Calculated properties

Ba4Y2Fe2O11 (Pmc21), (010) surface, ending in O over 2 O, from the bulk band edges by HSE → electron affinity 3.75 eV
AgCuIn2Te4 (#82), (101) facet, terminated by Ag over Te, from the bulk band edges by r2SCAN+rVV10 → electron affinity 4.50 eV
ordered CdSn0.5Si0.5As2 (#82), (001) facet, terminated by a half-occupied layer of As over CdSn, from the bulk band edges by HSE → electron affinity 4.39 eV
Ga(IO3)3 (gallium iodate) (#173), (11-20) facet, terminated by a half-occupied layer of Ga over O, from the bulk band edges by HSE → electron affinity 3.90 eV
inverse spinel nickel aluminate (#91), (110) facet, terminated by Al over 2 O, from the bulk band edges by r2SCAN+U → electron affinity 1.71 eV
MgO3Zn2 (#9), (010) facet, terminated by MgZnO2 over MgZnO2, from the bulk band edges by HSE → electron affinity 3.36 eV
PRhS (#29), (100) facet, terminated by PS over Rh, from the bulk band edges by HSE → electron affinity 4.05 eV
LaV(PO4)2 (C2), (101) surface, ending in 4 O over P, from the bulk band edges by r2SCAN+U → electron affinity 4.01 eV